Calculated properties

| Formula | Case | Functional | Remark | Result |
|---|---|---|---|---|
| Ge–O scission in GeH3-OH by H3PO4(aq) | 3 further explicit waters, etchant at 1 mol/L, associative path | r2SCAN-D4/SMD//B3LYP-D4 | this method missed its lab check | activation free energy at 25 °C (largest rise from the reactants or any earlier minimum) 47.8 kJ mol⁻¹; common logarithm of the transition-state theory (TST) rate per bond per second in 1 molar etchant at 25 °C 4.4 |
| the aqueous cleavage of the Si-N bond of Si(NHSiH3)2(OH)-NHSiH3 (a cluster model of silicon nitride) by water (helped by HF) | 3 further explicit waters, etchant at 1 mol/L, associative path | r2SCAN-D4/SMD//B3LYP-D4 | this method missed its lab check; ωB97M-V's Si-N barriers are far below those from measured etch rates | activation free energy at 25 °C (largest rise from the reactants or any earlier minimum) 60.5 kJ mol⁻¹; common logarithm of the transition-state theory (TST) rate per bond per second in 1 molar etchant at 25 °C 2.2 |
| aqueous Si-Br bond hydrolysis in the halogen-etched Si model cluster Si(SiH3)3-Br | 3 further explicit waters, in pure water, associative path | r2SCAN-D4/SMD//B3LYP-D4 | this method missed its lab check; rough, as its top isn't a saddle | activation free energy at 25 °C (largest rise from the reactants or any earlier minimum) 25.9 kJ mol⁻¹; log10 of the pseudo-first-order Eyring rate constant per bond in s⁻¹ at 25 °C in pure water 8.3 |
| aqueous cleavage of the Si-N bond of SiF2-NH in the ring SiF2NH(SiH2NH)2 (a cluster model of silicon nitride) by water | 3 further explicit waters, in pure water, an alternative to the lowest path found, associative path | PBE0-D3(BJ)/SMD//B3LYP-D4 | this method missed its lab check; ωB97M-V's Si-N barriers are far below those from measured etch rates | activation free energy at 25 °C (largest rise from the reactants or any earlier minimum) 57.2 kJ mol⁻¹ |
| the aqueous cleavage of the Si-O bond of Si(OH)-O at a corner of the cube Si8O12, whose other corners bear H (a cluster model of SiO2) by water | 3 further explicit waters, in pure water, an alternative to the lowest path found, associative path | LC-ωPBE-D3(BJ)/SMD//B3LYP-D4 | this method missed its lab check | activation free energy at 25 °C (largest rise from the reactants or any earlier minimum) 100.0 kJ mol⁻¹ |
| Si-O bond breaking by OH⁻(aq) in SiO2 modeled as a Si(OH)2F-OSi(OH)3 cluster | no further explicit waters, etchant at 1 mol/L, associative path | DLPNO-CCSD(T)/CBS//B3LYP-D4 plus ωB97M-V/SMD solvation | this method missed its lab check; with so few waters the separated reactants lie too high, so the etchant seems too reactive | activation free energy at 25 °C (largest rise from the reactants or any earlier minimum) 37.9 kJ mol⁻¹; common logarithm of the transition-state theory (TST) rate per bond per second in 1 molar etchant at 25 °C 6.1 |
| aqueous cleavage of the Si-O bond of Si(OH)F2-OSiH3 (a cluster model of SiO2) by water (helped by acetic acid) | 3 further explicit waters, etchant at 1 mol/L, associative path | r2SCAN-D4/SMD//B3LYP-D4 | this method missed its lab check | activation free energy at 25 °C (largest rise from the reactants or any earlier minimum) 34.9 kJ mol⁻¹; common logarithm of the transition-state theory (TST) rate per bond per second in 1 molar etchant at 25 °C 6.7 |
| SiF3–OSi(OH)3 + H2O (aqueous Si–O cleavage assisted by HF, SiO2 cluster model) | 3 further explicit waters, etchant at 1 mol/L, associative path | r2SCAN-D4/SMD//B3LYP-D4 | this method missed its lab check | Gibbs free energy of activation ΔG‡ at 25 °C for the greatest climb from the reactants or any previously reached minimum (whether or not on the path) 51.1 kJ mol⁻¹; common logarithm of the transition-state theory (TST) rate per bond per second in 1 molar etchant at 25 °C 3.8 |
| the aqueous cleavage of the Si-N bond of Si(CH2SiH3)(OH)2-NHSiH3 (a cluster model of SiCN) by water | 3 further explicit waters, in pure water, direct path with no adduct | r2SCAN-D4/SMD//B3LYP-D4 | this method missed its lab check; ωB97M-V's Si-N barriers are far below those from measured etch rates | activation free energy at 25 °C (largest rise from the reactants or any earlier minimum) 85.9 kJ mol⁻¹; log10 of the pseudo-first-order Eyring rate constant per bond in s⁻¹ at 25 °C in pure water -2.2 |
| H2PO4⁻-induced Ge–O bond breaking in the oxidized-SiGe model compound Ge(OH)3-OSiH3 in water | 3 further explicit waters, etchant at 1 mol/L, associative path | ωB97M-V/C-PCM//B3LYP-D4 | this method missed its lab check | activation free energy at 25 °C (largest rise from the reactants or any earlier minimum) 23.9 kJ mol⁻¹; common logarithm of the transition-state theory (TST) rate per bond per second in 1 molar etchant at 25 °C 8.6 |
| aqueous cleavage of the B-O bond of [B(OH)3-OSiH3]⁻ (a cluster model of borosilicate glass) by HF with H3O⁺ | 3 further explicit waters, etchant at 1 mol/L, its parts already together, dissociative path | ωB97M-V/C-PCM//B3LYP-D4 | this method missed its lab check | activation free energy at 25 °C (largest rise from the reactants or any earlier minimum) 37.5 kJ mol⁻¹; per-bond log10 TST rate (rate in s⁻¹) for 1 M preassociated etchant at T = 25 °C 6.2 |
| the aqueous cleavage of the Si-O bond of Si(OSiH3)2(SiH3)-OSiH3 (a cluster model of silicon's native oxide) by HF with H3O⁺ | 3 further explicit waters, etchant at 1 mol/L, its parts already together, associative path | ωB97M-V/SMD//B3LYP-D4 | this method missed its lab check | activation free energy at 25 °C (largest rise from the reactants or any earlier minimum) 63.0 kJ mol⁻¹; per-bond log10 TST rate (rate in s⁻¹) for 1 M preassociated etchant at T = 25 °C 1.8 |
| aqueous-phase H2O2 oxidation of the Si-H bond in SiH3-H | 3 further explicit waters, etchant at 1 mol/L, one-step oxidation | r2SCAN-D4/SMD//B3LYP-D4 | this method missed its lab check | activation free energy at 25 °C (largest rise from the reactants or any earlier minimum) 99.3 kJ mol⁻¹; common logarithm of the transition-state theory (TST) rate per bond per second in 1 molar etchant at 25 °C -4.6 |
| the aqueous cleavage of the Si-Si bond of SiH2(OH)-Si(GeH3)3 (a cluster model of SiGe) by HF | 3 further explicit waters, etchant at 1 mol/L, an alternative to the lowest path found, associative path | r2SCAN-D4/SMD//B3LYP-D4 | this method missed its lab check | activation free energy at 25 °C (largest rise from the reactants or any earlier minimum) 69.8 kJ mol⁻¹ |
| the aqueous cleavage of the W-O bond of WO2(OH)-OWO2OH (a cluster model of WO3) by two HF | 3 further explicit waters, etchant at 1 mol/L, its parts already together, a path on which the metal first binds the new group | r2SCAN-D4/SMD//B3LYP-D4 | this method missed its lab check; rough, as its top isn't a saddle; the metal has fewer neighbors than in many solids, so may react far more easily than its film; the metal may hold too few waters; ωB97M-V's barriers on metals are below measured ones; forms with a further bridge, which can be much lower, were left out | activation free energy at 25 °C (largest rise from the reactants or any earlier minimum) 47.0 kJ mol⁻¹; per-bond log10 TST rate (rate in s⁻¹) for 1 M preassociated etchant at T = 25 °C 4.6 |
| combined attack of HF(aq) and H3O⁺(aq) that cleaves the Si–N bond in silicon nitride modeled as the cluster Si(NHSiH3)2(NH2)-NHSiH3 | 3 further explicit waters, etchant at 1 mol/L, its parts already together, associative path | ωB97M-V/SMD//B3LYP-D4 | this method missed its lab check; probably overstates the barrier, as another protonated group would leave first; ωB97M-V's Si-N barriers are far below those from measured etch rates | activation free energy at 25 °C (largest rise from the reactants or any earlier minimum) 31.0 kJ mol⁻¹; per-bond log10 TST rate (rate in s⁻¹) for 1 M preassociated etchant at T = 25 °C 7.4 |
| Si–Cl bond cleavage in Si(OH)3-Cl by HF2⁻ in aqueous solution | 3 further explicit waters, etchant at 1 mol/L, associative path | ωB97M-V/C-PCM//B3LYP-D4 | this method missed its lab check | activation free energy at 25 °C (largest rise from the reactants or any earlier minimum) 24.5 kJ mol⁻¹; common logarithm of the transition-state theory (TST) rate per bond per second in 1 molar etchant at 25 °C 8.5 |
| aqueous cleavage of the B-O bond of B(OH)2-OSi(OH)3 (a cluster model of borosilicate glass) by water (helped by NH4⁺) | 3 further explicit waters, etchant at 1 mol/L, associative path | LC-ωPBE-D3(BJ)/SMD//B3LYP-D4 | this method missed its lab check | activation free energy at 25 °C (largest rise from the reactants or any earlier minimum) 61.0 kJ mol⁻¹; common logarithm of the transition-state theory (TST) rate per bond per second in 1 molar etchant at 25 °C 2.1 |
| SiON wet-etch step in which HF and H3O⁺ jointly cleave the Si-O bond of the model cluster Si(NHSiH3)(OSiH3)(OH)-OSiH3 in water | 3 further explicit waters, etchant at 1 mol/L, its parts already together, associative path | ωB97M-V/SMD//B3LYP-D4 | this method missed its lab check | activation free energy at 25 °C (largest rise from the reactants or any earlier minimum) 39.5 kJ mol⁻¹; per-bond log10 TST rate (rate in s⁻¹) for 1 M preassociated etchant at T = 25 °C 5.9 |
| hydrolytic scission of the Si–Si bond of the silicon model cluster SiH(SiH3)2-SiH3 in water with F⁻ assistance | 3 further explicit waters, etchant at 1 mol/L, associative path | ωB97M-V/C-PCM//B3LYP-D4 | this method missed its lab check | activation free energy at 25 °C (largest rise from the reactants or any earlier minimum) 120.4 kJ mol⁻¹; common logarithm of the transition-state theory (TST) rate per bond per second in 1 molar etchant at 25 °C -8.3 |
| reaction Si(SiH3)(OH)2-SiH3 + NH3 (Si-Si cleavage, aqueous, Si cluster model) | 3 further explicit waters, etchant at 1 mol/L, associative path | LC-ωPBE-D3(BJ)/SMD//B3LYP-D4 | this method missed its lab check | activation free energy at 25 °C (largest rise from the reactants or any earlier minimum) 103.9 kJ mol⁻¹; common logarithm of the transition-state theory (TST) rate per bond per second in 1 molar etchant at 25 °C -5.4 |
| the aqueous cleavage of the Si-N bond of Si(NH2)3-N(SiH3)2 (a cluster model of silicon nitride) by two HF | 3 further explicit waters, etchant at 1 mol/L, its parts already together, an alternative to the lowest path found, associative path | LC-ωPBE-D3(BJ)/SMD//B3LYP-D4 | this method missed its lab check; ωB97M-V's Si-N barriers are far below those from measured etch rates | activation free energy at 25 °C (largest rise from the reactants or any earlier minimum) 94.4 kJ mol⁻¹ |
| the aqueous cleavage of the Hf-O bond of Hf(OH)3-OHf(OH)3 (a cluster model of HfO2) by NH2OH (by its O) | 3 further explicit waters, etchant at 1 mol/L, an alternative to the lowest path found, a path on which the metal first binds the new group | ωB97M-V/C-PCM//B3LYP-D4 | this method missed its lab check; the metal has fewer neighbors than in many solids, so may react far more easily than its film; the metal may hold too few waters; ωB97M-V's barriers on metals are below measured ones; forms with a further bridge, which can be much lower, were left out | activation free energy at 25 °C (largest rise from the reactants or any earlier minimum) 93.8 kJ mol⁻¹ |
| Ge-Si bond breaking by HF2⁻(aq) in SiGe modeled as a Ge(SiH3)(OH)2-SiH3 cluster | 4 further explicit waters, etchant at 1 mol/L, an alternative to the lowest path found, associative path | ωB97M-V/SMD//B3LYP-D4 | this method missed its lab check; ωB97M-V's barriers for Ge and SiGe are far above those from measured etch rates | activation free energy at 25 °C (largest rise from the reactants or any earlier minimum) 135.4 kJ mol⁻¹ |
| splitting of Si(OH)2F-OH at its Si-O bond by HF2⁻ dissolved in water | 3 further explicit waters, etchant at 1 mol/L, associative path | r2SCAN-D4/SMD//B3LYP-D4 | this method missed its lab check | activation free energy at 25 °C (largest rise from the reactants or any earlier minimum) 27.6 kJ mol⁻¹; common logarithm of the transition-state theory (TST) rate per bond per second in 1 molar etchant at 25 °C 8.0 |
| F⁻-mediated splitting of GeH2(OH)-SiH3 (SiGe model cluster) at its Ge–Si bond under aqueous conditions | 3 further explicit waters, etchant at 1 mol/L, an alternative to the lowest path found, direct path with no adduct | PBE0-D3(BJ)/SMD//B3LYP-D4 | this method missed its lab check; rough, as a constrained structure stands in for a saddle; ωB97M-V's barriers for Ge and SiGe are far above those from measured etch rates | activation free energy at 25 °C (largest rise from the reactants or any earlier minimum) 139.8 kJ mol⁻¹ |
| Si-N bond breaking by aqueous N(CH3)4⁺/OH⁻ etchant in the Si nitride model cluster Si(NHSiH3)2F-NHSiH3 | 3 further explicit waters, etchant at 1 mol/L, its parts already together, associative path | r2SCAN-D4/SMD//B3LYP-D4 | this method missed its lab check; ωB97M-V's Si-N barriers are far below those from measured etch rates | activation free energy at 25 °C (largest rise from the reactants or any earlier minimum) 31.7 kJ mol⁻¹; per-bond log10 TST rate (rate in s⁻¹) for 1 M preassociated etchant at T = 25 °C 7.2 |
| Si–Si bond cleavage by aqueous OH⁻ at the (100)-like SiH(OH)-Si edge site of the H-terminated Si10 cage cluster | 3 further explicit waters, etchant at 1 mol/L, associative path | ωB97M-V/SMD//B3LYP-D4 | this method missed its lab check | activation free energy at 25 °C (largest rise from the reactants or any earlier minimum) 57.0 kJ mol⁻¹; common logarithm of the transition-state theory (TST) rate per bond per second in 1 molar etchant at 25 °C 2.8; log_10 of the second-order transition-state theory rate constant per bond in M⁻¹ s⁻¹ (25 °C, dilute limit) 6.4 |
| the aqueous cleavage of the Si-N bond of Si(OH)3-NHSiH3 (a cluster model of silicon nitride) by acid hydrolysis with H3O⁺ | 3 further explicit waters, etchant at 1 mol/L, an alternative to the lowest path found, associative path | r2SCAN-D4/SMD//B3LYP-D4 | this method missed its lab check; ωB97M-V's Si-N barriers are far below those from measured etch rates | activation free energy at 25 °C (largest rise from the reactants or any earlier minimum) 38.5 kJ mol⁻¹ |
| combined attack of HF and H3O⁺ on a Si(OSiH3)(OH)F-OSiH3 cluster representing SiO2 with Si–O bond rupture in aqueous medium | 3 further explicit waters, etchant at 1 mol/L, its parts already together, associative path | LC-ωPBE-D3(BJ)/SMD//B3LYP-D4 | this method missed its lab check | activation free energy at 25 °C (largest rise from the reactants or any earlier minimum) 58.9 kJ mol⁻¹; per-bond log10 TST rate (rate in s⁻¹) for 1 M preassociated etchant at T = 25 °C 2.5 |
| the aqueous cleavage of the Si-O bond of Si(OH)3-OGa(OH)2(H2O) (a cluster model of a silicate of Ga) by water | 3 further explicit waters, in pure water, associative path | PBE0-D3(BJ)/SMD//B3LYP-D4 | this method missed its lab check; the metal has fewer neighbors than in many solids, so may react far more easily than its film; the metal may hold too few waters; forms with a further bridge, which can be much lower, were left out | activation free energy at 25 °C (largest rise from the reactants or any earlier minimum) 81.1 kJ mol⁻¹; log10 of the pseudo-first-order Eyring rate constant per bond in s⁻¹ at 25 °C in pure water -1.4 |
| reaction of aqueous HF2⁻ with Si(SiH3)3-Br (a cluster model of Si after halogen etching) that breaks the Si-Br bond | 3 further explicit waters, etchant at 1 mol/L, associative path | DLPNO-CCSD(T)/CBS//B3LYP-D4 plus ωB97M-V/SMD solvation | this method missed its lab check; rough, as its top isn't a saddle | activation free energy at 25 °C (largest rise from the reactants or any earlier minimum) 42.6 kJ mol⁻¹; common logarithm of the transition-state theory (TST) rate per bond per second in 1 molar etchant at 25 °C 5.3 |